formula, symmetry, theory, calculated band gap [eV]
BeGe20Si10N40, Pm, r²SCAN, 3.4